The reaction Si-O + HF → Si-F + H-O of one molecule with one Si-O bond in amorphous fluorinated silicon oxide (SiOF) with 7 at.% fluorine (simulation cell Si36F8O68) (for the bond with the lowest-lying transition state identified) was studied in PBE0-D3(BJ) on r2SCAN+rVV10 geometries (remark: barely checked against measurements; the glass is a bond-switching model; probably about 0.2 eV too low, to judge by coupled cluster on molecules; the attacked bond doesn't fully break), where its reaction barrier measured from the molecule's most stable state beside the bond equals 1.04 eV.
Within HSE06-D3(BJ)//r2SCAN+rVV10, the etch step (*Si)(*SiH)SiF2 → the surface without it + SiF2(g) (SiF2 leaving; once the site has reacted with 1 HF) on Si(110), with one H on each top Si atom (1.25 nm² cell) (remark: r2SCAN+rVV10 missed its lab check on barriers) is found to have a reaction barrier of 2.20 eV and an E_a,rev (from adsorbed products) of 0.57 eV.
The reaction OH* + CF3COOH → O2CCF3* + H2O (surface group's replacement) on anatase TiO2(001) ALD starting surface with 4.7 terminal hydroxyls (OH) per nm² (slab model with a 1.28 nm² lateral cell) was studied in HSE06-D3(BJ)//r2SCAN+rVV10 (remark: not checked against measurements; a higher saddle may lie on the way; the saddle covers only a later part of the step), where its activation energy from the adsorbed state equals 0.18 eV, its relative energy of the transition state (zero = separated reactants) equals -0.74 eV, its E_a,rev (from adsorbed products) equals -0.04 eV and its overall activation energy, largest rise from any state to a later one, with desorption included equals 0.96 eV.
The reaction BuCCH → C6H9* + H* (by C-H scission, opening one of the surface's Si-O bonds; BuCCH = 1-hexyne) on amorphous SiO2 with 4.1 OH per nm² (1.45 nm² cell) was studied in r2SCAN+rVV10 (remark: this method missed its lab check on barriers; a higher saddle may lie on the way; one patch of a glass that a learned potential made; the slab has a lower form), where its activation barrier from the adsorbed state equals 2.18 eV and its ΔE_TS (vs. separated reactants) equals 1.22 eV.
Within optB88-vdW//r2SCAN+rVV10, the reaction O-H* + Mo(cht)(CO)3 → O-Mo(CO)3(cht·H)* (Mo(cht)(CO)3 = tricarbonyl(cycloheptatriene)molybdenum) on amorphous Ta2O5 with 4.7 OH/nm² (1.27 nm² of surface per supercell) (remark: r2SCAN+rVV10 missed its lab check on barriers; one patch of a glass that a learned potential made; the saddle may be that of another motion; the slab has a lower form) is found to have an activation barrier from the adsorbed state of 1.28 eV and a ΔE_TS (vs. separated reactants) of -0.26 eV.
The reaction O-H* + Ru(chd)(CO)3 → O-Ru(CO)3(chd·H)* (Ru(chd)(CO)3 = tricarbonyl(1,3-cyclohexadiene)ruthenium) on hydroxylated monoclinic ZrO2(-111) with 4.5 bridging OH nm⁻² (1.33 nm² of surface per supercell) was studied in HSE06-D3(BJ)//r2SCAN+rVV10 (remark: r2SCAN+rVV10 missed its lab check on barriers; a lower path may exist), where its activation barrier from the adsorbed state equals 2.21 eV and its ΔE_TS (vs. separated reactants) equals 1.21 eV.
The reaction O-H* + O-ZnEt* → (O)2Zn* + C2H6 (later ligand exchange; following O-H* + ZnEt2 → O-ZnEt* + C2H6; the grafted Zn is bonded to one O and two OH of the surface) on hydroxylated α-Al2O3(0001), with 15.3 bridging OH per nm² (1.37 nm² cell) was studied in r2SCAN+rVV10 (remark: this method missed its lab check on barriers), where its activation energy E_a equals 1.36 eV and its E_a,rev (from adsorbed products) equals 1.27 eV.
The reaction BH3 → BH2* + H* (dissociative adsorption) on TiN(100) surface without adsorbates (slab model with a 1.16 nm² lateral cell) was studied in rev-vdW-DF2//r2SCAN+rVV10 (remark: r2SCAN+rVV10 missed its lab check on barriers), where its activation energy from the adsorbed state equals 1.52 eV, its relative energy of the transition state (zero = separated reactants) equals -0.83 eV and its ΔE‡_rev equals 0.34 eV.